Formula & Space group & Case & expt. & Method & Remark & Valence band maximum below the vacuum level [eV] \\
\hline
(11-20)-oriented KAsF₆ surface & No. 148 & 7.4 Å film & - & HSE06@PBE & - & 11.44 \\
(11-20)-oriented Ga₂NAs surface & No. 160 & 7.3 Å film & - & PBEsol+D3 & - & 4.90 \\
Sn2SSe & - & sheet & - & rev-vdW-DF2 & doubtful & 4.49 \\
(001)-oriented wolframite-type ScTaO₄ surface & - & 7.7 Å film & - & PBE & - & 6.49 \\
SnGeO4 & Cmmm & (010) surface, 10.0 Å film & - & vdW-DF2 & - & 7.38 \\
orthorhombic tridymite (SiO2) & C2221 & (110) surface, 4.4 Å film & SiO2 (amorphous): ionisation energy 9.4 eV & PBEsol & - & 8.37 \\
SnO2 & P3221 & (0001) surface, 8.5 Å film & SnO2 (P42/mnm): ionisation energy 8.6 eV & optB88-vdW & - & 7.05 \\
(100)-oriented Cd₂Zn₃Se₄Te surface & No. 44 & 6.3 Å film & - & PBE & - & 5.45 \\
CaSeO4 & I41/a & (001) surface, 8.7 Å film & - & HSE06@PBE & - & 8.97 \\
(11-20)-oriented MgBi₂TiO₆ surface & No. 148 & 8.5 Å film & - & PBEsol & - & 5.59 \\
zinc-blende HfC & F-43m & (110) surface, 3.5 Å film & - & r2SCAN & - & 3.85 \\
zinc-blende SiGe & F-43m & (110) surface, 21.8 Å film, hydrogen-capped & - & PBE & - & 4.45 \\
InBr₃ & No. 12 & 2D sheet, 2 layers & - & LAK & - & 7.67 \\
(010)-oriented ordered Ge₀.₅Si₀.₅O₂ surface & No. 65 & 12.3 Å film & - & HSE06@PBE & - & 9.13 \\
ZrGe2SiO8 & Cmmm & (010) surface, 9.6 Å film & - & PBE & - & 6.81 \\
GaSe & - & neutral Se vacancy (V_Se) in a sheet, 36-atom cell & - & HSE06 & doubtful & 5.93 \\
PbSe & No. 63 & 2D sheet, 4 layers & - & optB88-vdW & - & 4.70 \\
(11-20)-oriented Al₃InAsSb₃ surface & No. 160 & 8.7 Å film & - & HSEsol & - & 5.03 \\